Computed values

- TaTiNb2Zn12 in I4/mmm: hybrid DFT (HSE06) (remark: doubtful: it includes the strain energy of another functional's geometry) ΔH$_{mix}$ relative to TaNbZn$_6$ (P4/mmm) and TiNbZn$_6$ (P4/mmm) -4.093 meV/atom